First-principles data

PBE+D3(BJ) gives Ge5SnSiC5 [Pm, No. 6] (remark: doubtful: the cell and its end members may not have kept one structure) a ΔH_mix relative to Ge5Si2C5 (Pm) and Ge5Sn2C5 (Pm) of 102.2 meV/atom.